| Crystal | Symmetry | System | Functional | Remark | Relative energy ΔE with respect to the preferred site at the step [eV] |
|---|---|---|---|---|---|
| copper | Fm-3m | atomic chlorine adsorbed on the (111) surface, stepped (557) surface, no reconstruction, close-packed A steps separated by 12.4 Å terraces, Cl adsorbed every 7.6 Å along the step in a threefold hcp site formed by 2 terrace and 1 step-bottom Cu atoms | DFT (PBEsol) | not checked against measurements; on a coarse k-mesh; may be a saddle | 0.46 |
| ruthenium metal | P63/mmc | atomic nitrogen adsorbed on the (0001) surface, N adsorbed in an fcc hollow at the close-packed B-type step ({111}-like microfacet) and coordinated to 2 edge and 1 terrace Ru, one adsorbate per 8.1 Å of step, unreconstructed stepped (01-19) surface, alternating A- and B-type steps, average terrace width 10.5 Å | DFT (PBEsol) | not checked against measurements; on a coarse k-mesh; may be a saddle | 0.31 |